DFT results

## amorphous SiO2 with a surface OH concentration of 4.1 × 10¹⁴ cm⁻², etch step (*O)2Si(OH)2 + HF(g) + H2O(g) → (*O)SiF(OH)2 + *OH + H2O(g) (HF breaking the Si-O back bond, with H2O as the proton's relay), at a site where one Si atom starts bonded to O at 1.60, O at 1.63, O at 1.64, O at 1.64 Å, 1.45 nm² cell
rev-vdW-DF2//r2SCAN+rVV10 results
remark: not checked against measurements; one patch of a glass that a learned potential made; one site of one small amorphous model; the surface is metastable, as it has a lower form
total binding energy of the two co-adsorbed molecules before reaction (negative if bound): -1.37 eV
energy of the separated products relative to the separated reactants: -0.46 eV
best-site net reaction energy including product desorption, relative to the separated reactants: -0.81 eV
reaction energy from the separated reactants to the adsorbed products, before desorption: -1.07 eV

## Si0.5Ge0.5(100)-(2×1):H (one H per dimer atom), etch step (*Ge)2(*GeH)SiF + HF(g) + H2O(g) → (*Ge)(*GeH)SiF2 + *GeH + H2O(g) (HF breaking the Si-Ge back bond, with H2O as the proton's relay), at the Si that starts bonded to F at 1.61, Ge at 2.38, Ge at 2.39 and Ge at 2.45 Å, whose 2.39 Å bond breaks, 1.22 nm² cell
rev-vdW-DF2//r2SCAN+rVV10 results
remark: not checked against measurements; one random arrangement of the alloy
total binding energy of the two coadsorbed reactants relative to the free molecules and surface (negative if bound): -0.85 eV
E_rxn (non-interacting products minus non-interacting reactants): -0.70 eV
reaction energy from separated reactants to adsorbed products: -1.02 eV
desorption energy E_des of the volatile product: 0.31 eV

## Ge(100)-2×1 with each dimer capped by one OH and one H and all OH aligned along one side of the row, etch step (*Ge)2(*GeH)Ge(OH) + HF(g) + HF(g) → (*Ge)(*GeH)GeF(OH) + *GeH + HF(g) (HF breaking the Ge-Ge back bond, with a second HF as the proton's relay), at the Ge that starts bonded to O at 1.80, Ge at 2.44, Ge at 2.45 and Ge at 2.52 Å, whose 2.44 Å bond breaks, 1.28 nm² cell
HSE06-D3(BJ)//r2SCAN+rVV10 with a ωB97M-V cluster correction results
remark: not checked against measurements
total binding energy of the two coadsorbed reactants relative to the free molecules and surface (negative if bound): -1.54 eV
E_rxn (non-interacting products minus non-interacting reactants): -0.04 eV
reaction energy from separated reactants to adsorbed products: -0.59 eV
desorption energy E_des of the volatile product: 0.55 eV